Computed values

Ga3InSb4 (space group I-42m) / DFT-LDA / B_0: 53 GPa
PtSc3Zn2 (space group P-3m1) / DFT (PBEsol) / B_0: 105 GPa